GGA-PBE run on hexagonal OSi3V5 (space group P6_3/mcm) finished: net magnetic moment μ = 0.00 Bohr magnetons per atom
r²SCAN+rVV10 run on monoclinic Br2GeI (space group C2/m) finished: E_form = -0.51 eV per atom
r²SCAN+U run on tetragonal Cl2CrRb (space group P4/mmm) finished: mass per unit volume = 2.59 g cm⁻³, ΔE vs. competing phases = 301 meV atom⁻¹
r2SCAN meta-GGA run on monoclinic BBeLiO3 (space group P2_1) finished: bulk modulus = 187 GPa, modulus of rigidity = 138 GPa, elastic modulus (E) = 331 GPa
r²SCAN+U+rVV10 run on monoclinic F3Mn (space group C2/c) finished: net magnetic moment μ = 1.00 Bohr magnetons per atom
r²SCAN+U run on triclinic F17K5O4V10 (space group P1) finished: calculated smallest valence-to-conduction band separation at the same k-point = 1.11 eV
HSE06 hybrid DFT run on tetragonal BeNa2S4Sn (space group I-4) finished: calculated energy band gap = 3.43 eV
GGA-PBEsol run on hexagonal Ga3GeZr5 (space group P6_3/mcm) finished: atomic volume = 18.9 Å3/atom
r²SCAN+rVV10 run on tetragonal KOH·2H2O (space group P4mm) finished: mass per unit volume = 1.96 g cm⁻³, ΔE vs. competing phases = -5 meV atom⁻¹, energy of cohesion = 3.61 eV per atom
r2SCAN meta-GGA run on cubic Hf2OsTc (space group Fm-3m), species: InSb finished: energy given off on taking up solid InSb = 0 eV per formula unit of InSb, first-step InSb uptake by mass = 0.0 %
r²SCAN+U run on monoclinic FeLiO4Ru (space group Cm) finished: mass per unit volume = 5.15 g cm⁻³, ΔE vs. competing phases = 59 meV atom⁻¹, total density of states (TDOS) at E_F = 0.15 per eV per atom
GGA-PBE run on cubic F6LiLuRb2 (space group Fm-3m) finished: calculated smallest valence-to-conduction band separation at the same k-point = 6.36 eV
GGA-PBE run on HfF4 (space group Pnma) finished: net magnetic moment μ = 0.00 Bohr magnetons per atom
HSE06 hybrid DFT run on tetragonal GaLiO2 (space group I-42d) finished: calculated smallest valence-to-conduction band separation at the same k-point = 5.08 eV, mass per unit volume = 4.19 g cm⁻³ [expt.: GaLiO2 (orthorhombic, Pna21): band gap = 5.6 eV, density = 4.175 g/cm³]
r2SCAN meta-GGA run on hexagonal LiScTl (space group P-6m2) finished: calculated energy band gap = 0.00 eV
r2SCAN meta-GGA run on monoclinic NaO5PRe (space group C2/c) finished: calculated energy band gap = 1.04 eV